When AlGa₂N₂P (P3m1, No. 156) (+2% biaxial strain parallel to (112̄0)) is calculated with DFT-PBEsol, the volume per atom is 14.1 A^3/atom.

When Al₃Ga₃N₂As₄ (P3m1, No. 156) is calculated with DFT-PBEsol, the volume per atom is 18.7 A^3/atom.